DFT results

compound, space group, system, experimental value, theory, result
Tm3Os, Pnma, -, -, isotropic Eliashberg theory in r2SCAN, isotropic Migdal–Eliashberg critical temperature 0.2 K
Sc2AgSi2, P4/mbm, -, -, isotropic Eliashberg theory in r2SCAN, isotropic Migdal–Eliashberg critical temperature 0.4 K
Ca3Ag6In5, Immm, -, -, isotropic Eliashberg theory in PBEsol, isotropic Migdal–Eliashberg critical temperature 0.5 K
LiCaPb, P-6m2, spin-orbit: if heavy, -, "Eliashberg theory (on r2SCAN's linear response, with PBEsol's spin-orbit correction)", "isotropic Migdal–Eliashberg critical temperature 0.0 K; anisotropic Eliashberg T_c (r2SCAN, with any spin-orbit correction) 0.0 K; total EPC strength 0.29; logarithmic average phonon frequency ω_log in r2SCAN, including any spin-orbit correction 10.7 meV; Sommerfeld coefficient γ (r2SCAN, SOC-corrected where applicable) 2.79 mJ/(mol K²); λ_ep⟨(ħω)²⟩ in r²SCAN, including any correction for spin–orbit coupling 91 meV²"
TiW7, P4/mmm, -, -, isotropic Eliashberg theory in r2SCAN, isotropic Migdal–Eliashberg critical temperature 0.0 K
In2S, P-3m1, -, -, isotropic Eliashberg theory in PBEsol, isotropic Migdal–Eliashberg critical temperature 5.3 K
Sc3MgRu2, P4/mmm, -, -, isotropic Eliashberg theory in r2SCAN, isotropic Migdal–Eliashberg critical temperature 0.0 K
Ti6Ge5, Ibam, -, -, isotropic Eliashberg theory in r2SCAN, isotropic Migdal–Eliashberg critical temperature 7.6 K
Sr4Ga3Ge, Pmm2, -, -, isotropic Eliashberg theory in r2SCAN, isotropic Migdal–Eliashberg critical temperature 0.8 K
Sc3CuGa2, P-3m1, -, -, isotropic Eliashberg theory in r2SCAN, isotropic Migdal–Eliashberg critical temperature 0.1 K
Ti2GaGe3, Amm2, -, -, isotropic Eliashberg theory in PBEsol, isotropic Migdal–Eliashberg critical temperature 0.0 K
Hf3ZrO, Cm, -, -, isotropic Eliashberg theory in r2SCAN, isotropic Migdal–Eliashberg critical temperature 0.6 K
Ti2CN, R-3m, spin-orbit: if heavy, -, isotropic Eliashberg theory in r2SCAN, isotropic Migdal–Eliashberg critical temperature 2.0 K
Ta3NbW, I4mm, spin-orbit: if heavy, -, "Eliashberg theory (on r2SCAN's linear response, with PBEsol's spin-orbit correction)", "isotropic Migdal–Eliashberg critical temperature 5.2 K; anisotropic Eliashberg T_c (r2SCAN, with any spin-orbit correction) 5.5 K; total EPC strength 0.77; logarithmic average phonon frequency ω_log in r2SCAN, including any spin-orbit correction 14.0 meV; Sommerfeld coefficient γ (r2SCAN, SOC-corrected where applicable) 22.45 mJ/(mol K²); intrinsic London penetration depth from r²SCAN, with any correction for spin-orbit coupling 36 nm"
AlB2-type NbB2, -, -, superconducting temperature = 0.62 K (conflicting reports), isotropic Eliashberg theory in PBEsol, isotropic Migdal–Eliashberg critical temperature 8.6 K
Zr8C2N3, C2/m, -, -, isotropic Eliashberg theory in r2SCAN, isotropic Migdal–Eliashberg critical temperature 1.4 K
Th3Hg2C, Pmmn, -, -, isotropic Eliashberg theory in PBEsol, isotropic Migdal–Eliashberg critical temperature 0.6 K
Pr2Ni2Cd, P4/mbm, -, -, isotropic Eliashberg theory in r2SCAN, isotropic Migdal–Eliashberg critical temperature 0.6 K
CaCu6Ge2, P4/mmm, -, -, isotropic Eliashberg theory in r2SCAN, isotropic Migdal–Eliashberg critical temperature 0.0 K
ZrB, R-3m, -, "ZrB (cubic, Fm-3m): superconducting temperature = 3.4 K (extra diffraction lines present)", isotropic Eliashberg theory in PBEsol, isotropic Migdal–Eliashberg critical temperature 0.0 K
CaZnGe2, P-3m1, spin-orbit: if heavy, -, isotropic Eliashberg theory in r2SCAN, isotropic Migdal–Eliashberg critical temperature 0.2 K
YAgSi, P-62m, -, -, isotropic Eliashberg theory in PBEsol, isotropic Migdal–Eliashberg critical temperature 0.0 K
Li2Ni7Ga3, Fmmm, -, -, isotropic Eliashberg theory in r2SCAN, isotropic Migdal–Eliashberg critical temperature 0.0 K
Sc2RuIn, P4/mmm, -, -, isotropic Eliashberg theory in r2SCAN, isotropic Migdal–Eliashberg critical temperature 0.0 K